Calculated properties

Crystal, Case, Theory, Remark, Result
gaseous SiCl3(NEt2), name: trichloro(diethylamino)silane, binary-encounter-Bethe (BEB) theory on G0W0 levels//ωB97X-D3(BJ), this method missed its lab check, σ_max (total electron-impact ionization) 26.5 Å²
gaseous SiF2Br, name: bromodifluorosilyl radical, binary-encounter-Bethe (BEB) theory on G0W0 levels//ωB97X-D3(BJ), this method missed its lab check, σ_max (total electron-impact ionization) 8.66 Å²
gaseous CH2I2, name: diiodomethane, binary-encounter-Bethe (BEB) theory on Hartree-Fock orbitals with an ωB97M-V threshold, this method missed its lab check, σ_max (total electron-impact ionization) 13.0 Å²
gaseous Al(O2CH), name: (formato)aluminium, binary-encounter-Bethe (BEB) theory on Hartree-Fock orbitals with an ωB97M-V threshold, this method missed its lab check, σ_max (total electron-impact ionization) 7.31 Å²
gaseous HfCl3(NH2), name: amidotrichlorohafnium, binary-encounter-Bethe (BEB) theory on G0W0 levels//ωB97X-D3(BJ), not checked against measurements, σ_max (total electron-impact ionization) 16.9 Å²; electron ionization (EI) cross-section peak energy 70 eV
gaseous GaBr3(NCMe), name: (acetonitrile)tribromogallium, binary-encounter-Bethe (BEB) theory on G0W0 levels//ωB97X-D3(BJ), this method missed its lab check, σ_max (total electron-impact ionization) 22.2 Å²
gaseous InMe(OMe), name: methoxo(methyl)indium, binary-encounter-Bethe (BEB) theory on G0W0 levels//ωB97X-D3(BJ), this method missed its lab check, σ_max (total electron-impact ionization) 13.1 Å²
gaseous Se(OH)(OtBu), name: (tert-butoxo)(hydroxo)selenium, binary-encounter-Bethe (BEB) theory on G0W0 levels//ωB97X-D3(BJ), this method missed its lab check, σ_max (total electron-impact ionization) 19.4 Å²
gaseous CrBr4, name: chromium tetrabromide, binary-encounter-Bethe (BEB) theory on G0W0 levels//ωB97X-D3(BJ), not checked against measurements, σ_max (total electron-impact ionization) 20.0 Å²; electron ionization (EI) cross-section peak energy 65 eV
gaseous Mo(CO)2(N2), name: dicarbonyl(dinitrogen)molybdenum, binary-encounter-Bethe (BEB) theory on G0W0 levels//ωB97X-D3(BJ), not checked against measurements, σ_max (total electron-impact ionization) 16.6 Å²; electron ionization (EI) cross-section peak energy 79 eV
gaseous Zr(OH)2, name: dihydroxozirconium, binary-encounter-Bethe (BEB) theory on G0W0 levels//ωB97X-D3(BJ), not checked against measurements; a ground state's spin is unsure, σ_max (total electron-impact ionization) 10.3 Å²; electron ionization (EI) cross-section peak energy 72 eV
gaseous SnCl(OMe), name: chloro(methoxo)tin, binary-encounter-Bethe (BEB) theory on Hartree-Fock orbitals with an ωB97M-V threshold, this method missed its lab check, σ_max (total electron-impact ionization) 11.2 Å²
gaseous SiHClI2, name: chlorodiiodosilane, binary-encounter-Bethe (BEB) theory on Hartree-Fock orbitals with an ωB97M-V threshold, this method missed its lab check, σ_max (total electron-impact ionization) 16.1 Å²
gaseous GaMe2(OEt), name: ethoxodimethylgallium, binary-encounter-Bethe (BEB) theory on Hartree-Fock orbitals with an ωB97M-V threshold, this method missed its lab check, σ_max (total electron-impact ionization) 15.7 Å²
gaseous AlHEt, name: ethylhydridoaluminium, binary-encounter-Bethe (BEB) theory on Hartree-Fock orbitals with an ωB97M-V threshold, this method missed its lab check, σ_max (total electron-impact ionization) 9.78 Å²
gaseous GeMeF, name: fluoro(methyl)germanium, binary-encounter-Bethe (BEB) theory on Hartree-Fock orbitals with an ωB97M-V threshold, this method missed its lab check, σ_max (total electron-impact ionization) 7.06 Å²
gaseous GeMe2I2, name: diiododimethylgermane, binary-encounter-Bethe (BEB) theory on Hartree-Fock orbitals with an ωB97M-V threshold, this method missed its lab check, σ_max (total electron-impact ionization) 19.3 Å²
gaseous SiMe2(OMe)2, name: dimethoxydimethylsilane, binary-encounter-Bethe (BEB) theory on G0W0 levels//ωB97X-D3(BJ), this method missed its lab check, σ_max (total electron-impact ionization) 18.8 Å²
gaseous ZrCp(NH2)3, name: triamido(cyclopentadienyl)zirconium, binary-encounter-Bethe (BEB) theory on G0W0 levels//ωB97X-D3(BJ), not checked against measurements, σ_max (total electron-impact ionization) 26.4 Å²; electron ionization (EI) cross-section peak energy 72 eV
gaseous In(CF3)2, name: bis(trifluoromethyl)indium, binary-encounter-Bethe (BEB) theory on Hartree-Fock orbitals with an ωB97M-V threshold, this method missed its lab check, σ_max (total electron-impact ionization) 11.9 Å²
gaseous GeCl(NH2)3, name: triaminochlorogermane, binary-encounter-Bethe (BEB) theory on G0W0 levels//ωB97X-D3(BJ), this method missed its lab check, σ_max (total electron-impact ionization) 14.9 Å²
gaseous AlMe(NCO), name: (isocyanato)(methyl)aluminium, binary-encounter-Bethe (BEB) theory on Hartree-Fock orbitals with an ωB97M-V threshold, this method missed its lab check, σ_max (total electron-impact ionization) 10.0 Å²
gaseous TiCl3(StBu), name: (tert-butanethiolato)trichlorotitanium, binary-encounter-Bethe (BEB) theory on G0W0 levels//ωB97X-D3(BJ), not checked against measurements, σ_max (total electron-impact ionization) 28.9 Å²; electron ionization (EI) cross-section peak energy 70 eV
gaseous TaO(OMe)3, name: trimethoxooxotantalum, binary-encounter-Bethe (BEB) theory on G0W0 levels//ωB97X-D3(BJ), not checked against measurements, σ_max (total electron-impact ionization) 20.5 Å²; electron ionization (EI) cross-section peak energy 84 eV
gaseous AlH2(nPr), name: dihydrido(propyl)aluminium, binary-encounter-Bethe (BEB) theory on Hartree-Fock orbitals with an ωB97M-V threshold, this method missed its lab check, σ_max (total electron-impact ionization) 12.2 Å²
gaseous SO2Cl2, name: sulfuryl chloride, binary-encounter-Bethe (BEB) theory on Hartree-Fock orbitals with an ωB97M-V threshold, this method missed its lab check, σ_max (total electron-impact ionization) 10.0 Å²
gaseous InCl(OMe), name: chloro(methoxo)indium, binary-encounter-Bethe (BEB) theory on Hartree-Fock orbitals with an ωB97M-V threshold, this method missed its lab check, σ_max (total electron-impact ionization) 11.3 Å²
gaseous BF3(py), name: trifluoro(pyridine)boron, binary-encounter-Bethe (BEB) theory on G0W0 levels//ωB97X-D3(BJ), this method missed its lab check, σ_max (total electron-impact ionization) 16.9 Å²
gaseous ZnH(NH2), name: amidohydridozinc, binary-encounter-Bethe (BEB) theory on G0W0 levels//ωB97X-D3(BJ), this method missed its lab check, σ_max (total electron-impact ionization) 6.30 Å²
gaseous InCl2(dmp), name: dichloro(3-dimethylaminopropyl)indium, binary-encounter-Bethe (BEB) theory on G0W0 levels//ωB97X-D3(BJ), this method missed its lab check, σ_max (total electron-impact ionization) 27.5 Å²
gaseous As(OH)2, name: dihydroxoarsenic, binary-encounter-Bethe (BEB) theory on G0W0 levels//ωB97X-D3(BJ), this method missed its lab check, σ_max (total electron-impact ionization) 7.79 Å²
gaseous TiCl2(OEt), name: dichloro(ethoxo)titanium, binary-encounter-Bethe (BEB) theory on G0W0 levels//ωB97X-D3(BJ), not checked against measurements, σ_max (total electron-impact ionization) 17.8 Å²; electron ionization (EI) cross-section peak energy 75 eV